Q: What does r2SCAN+SOC give for a neutral Al vacancy defect (next to 8 Al and 4 Ta) in Al<sub>5</sub>Ta<sub>4</sub> in I4/mmm (supercell of 27 atoms, under tantalum-rich conditions) (remark: doubtful: it includes the strain energy of another functional's geometry)?
A: The E<sub>f</sub> is 1.39 eV.

Task: estimate the optB88-vdW result for a neutral Ti-on-Ir antisite defect in Zn<sub>2</sub>Ir<sub>4</sub>TiHf in P4/mmm (32-atom supercell, elemental reference states) (remark: doubtful: it includes the strain energy of another functional's geometry).
Answer: E<sub>f</sub> 1.56 eV

Q: What does SG4 give for a neutral Ti vacancy defect (next to 1 Al, 8 Ru and 5 Ti) in Al<sub>3</sub>Ru<sub>8</sub>Ti<sub>5</sub> in P2/m (32-atom supercell, elemental reference states) (remark: doubtful: it includes the strain energy of another functional's geometry)?
A: The E<sub>f</sub> is 5.32 eV.

Q: What does r2SCAN+D3(BJ) give for a neutral Zn vacancy defect in ZnCdMgO<sub>3</sub> in P6<sub>3</sub>mc (48-atom supercell, elemental reference states)?
A: The E<sub>f</sub> is 6.49 eV.

Q: What does HSE06 hybrid DFT give for a neutral Al vacancy defect in AlCu<sub>7</sub> in Fm-3m (supercell of 32 atoms, under aluminum-rich conditions) (remark: doubtful: it includes the strain energy of another functional's geometry)?
A: The E<sub>f</sub> is 1.99 eV.

Task: estimate the r2SCAN+D3(BJ) result for a neutral S-on-Sb antisite defect in Bi<sub>2</sub>Sb<sub>2</sub>S<sub>3</sub> in R-3m (28-atom supercell, elemental reference states).
Answer: E<sub>f</sub> 0.10 eV

Q: What does r2SCAN+rVV10 give for a neutral C vacancy defect (site 2 of 3) in monoclinic V<sub>6</sub>C<sub>5</sub> in C2/m (supercell of 33 atoms, under vanadium-rich conditions)?
A: The E<sub>f</sub> is 0.18 eV.

Task: estimate the HSE06 hybrid DFT result for neutral interstitial Ga in SnGa<sub>6</sub>AgCa<sub>2</sub> in P-4m2 (30-atom supercell, elemental reference states) (remark: doubtful: it includes the strain energy of another functional's geometry).
Answer: E<sub>f</sub> 2.78 eV